InGa3N4 (space group I-42m, no. 121)
functional: r2SCAN meta-GGA
unit-cell parameter a: 4.629 Å
c lattice constant: 9.201 Å

InGa2AlSb4 (space group P-42m, no. 111)
functional: r2SCAN meta-GGA
unit-cell parameter a: 6.245 Å
c lattice constant: 6.260 Å

Mg4Pt5Al (space group P4/mmm)
functional: r2SCAN meta-GGA
unit-cell parameter a: 2.940 Å
c lattice constant: 17.66 Å
calculated density: 11.96 g/cm³
average nearest-neighbor distance: 2.695 Å
shortest interatomic contact: 2.609 Å

stannite copper cadmium germanium selenide (space group I-42m, no. 121), tin-on-copper substitution (SnCu), sublattice concentration 1/8
functional: r2SCAN meta-GGA
unit-cell parameter a: 5.847 Å
c lattice constant: 11.37 Å
⟨d_NN⟩ (dopant site, 4-fold coordination): 2.837 Å
atomic volume change ΔΩ/Ω_0: 5.175 %